We ran GLLB-SC on a sheet of molybdenum ditelluride and found that its calculated minimum direct band gap is 1.581 eV.
When CdMgZn₂S₄ (P4̄2m) is calculated with PET-MAD-S 1.6 (machine-learned potential), the average volume per atom is 21.7 Å³ per atom.